Simulation summary

According to r2SCAN+U, W2VCrO8 in Cmmm, no. 65 has a mean Bader basin volume V_Bader of Cr of 7.8 Å^3, a mean Bader basin volume V_Bader of V of 8.0 Å^3, a mean Bader basin volume V_Bader of W of 9.8 Å^3 and a mean Bader basin volume V_Bader of O of 11.8 Å^3.
According to DFT-r2SCAN, dhcp Pr in P63/mmc has a 400–700 nm absorption cross section per volume of a sphere in water in the small-particle limit of 15 μm²/μm³ and a 700–1350 nm absorption cross section per volume of a sphere in water in the small-particle limit of 4.2 μm²/μm³.
According to DFT-r2SCAN, SnGaF5 in Immm, no. 71 has a V/N of 15.7 Å³/atom.
At the r2SCAN+U level, FeYBa2O5 in P21/c, no. 14 shows an occupation n_5p per Ba atom of 5.9, an occupied Ba 5p band centre relative to the VBM of -11.10 eV, an occupation n_4d per Y atom of 1.3, an occupied Y 4d band centre relative to the VBM of -2.28 eV, an occupation n_3d per Fe atom of 5.8 and an occupied Fe 3d band centre relative to the VBM of -4.84 eV.
According to DFT-r2SCAN, Na2Al2Si3O10·3H2O in Cc, no. 9 has a formation energy per atom of -2.30 eV/atom.
According to DFT-r2SCAN, In3Ag2Sr2 in C2/m, no. 12 has an EFG Vzz (Sr) of -3.00 ×10²¹ V/m², a quadrupole asymmetry parameter for strontium of 0.91, a magnitude of e²qQ/h at the Sr site of 22.1 MHz, a highest ν_NQR(Sr) of 3.43 MHz, an EFG Vzz (Ag) of 6.62 ×10²¹ V/m² and a quadrupole asymmetry parameter for silver of 0.25.
At the r2SCAN shifted to the HSE06 gap level, Ba2OF2 in Ibam, no. 72 shows a na(589 nm) of 1.69, a RI at 589 nm (along b) of 1.67 and a n (E ∥ c, λ = 589 nm) of 1.70.
At the DFT-r2SCAN level, Pd2RhV2 in I4/mmm, no. 139 shows a mean Bader basin volume V_Bader of V of 10.1 Å^3, a mean Bader basin volume V_Bader of Rh of 17.1 Å^3 and a mean Bader basin volume V_Bader of Pd of 16.5 Å^3.
At the DFT-r2SCAN level, CaMg2Au in Cmcm shows a plasma frequency ωp of 4.63 eV, a Fermi velocity vF (rms) of 6.54 ×10⁵ m/s, a ρ0 × λ of 16.4 ×10⁻¹⁶ Ω m², a minimum plasma frequency of 3.74 eV, a largest principal plasma frequency of 5.15 eV and a resistivity × MFP along the best axis of 13.3 ×10⁻¹⁶ Ω m².
According to r2SCAN+rVV10, C6H14O in C2/m has a computed direct gap Eg^dir of 5.62 eV.
According to r2SCAN+U+rVV10, Tl3Cr2Cl7 in I4/mmm has a centre of gravity of the occupied Cl 3p states with respect to the Fermi energy of -4.35 eV.
At the r2SCAN+rVV10 level, C16H8F4I2N4 in P-1, no. 2 shows a stiffness matrix element C24 of -14.3 GPa, a stiffness matrix element C25 of 13.0 GPa, a stiffness matrix element C26 of -21.1 GPa, a stiffness matrix element C34 of -3.5 GPa, a stiffness matrix element C35 of 1.2 GPa and a stiffness matrix element C36 of -3.1 GPa.
According to DFT-r2SCAN, RhNiMg2 in P4/mmm, no. 123 has a reflectivity (450 nm) of 53 %, a reflectivity (550 nm) of 62 %, a reflectivity (633 nm) of 64 % and a reflectivity (650 nm) of 64 %.
According to DFT-r2SCAN, Hf4PdN2 in Cmcm has a formation energy per atom of -1.34 eV/atom.
At the r2SCAN+rVV10 level, La3PSe2 in C2/c, no. 15 shows a PDOS(EF) of lanthanum 5d orbitals per eV per atom of La of 0.61, a PDOS(EF) of lanthanum 4f orbitals per eV per atom of La of 0.12, a PDOS(EF) of phosphorus 3p orbitals per eV per atom of P of 0.067 and a PDOS(EF) of selenium 4p orbitals per eV per atom of Se of 0.052.
At the DFT-r2SCAN level, TiP2S6 in P42/m shows a mean Bader basin volume V_Bader of Ti of 9.6 Å^3, a mean Bader basin volume V_Bader of P of 10.8 Å^3 and a mean Bader basin volume V_Bader of S of 28.7 Å^3.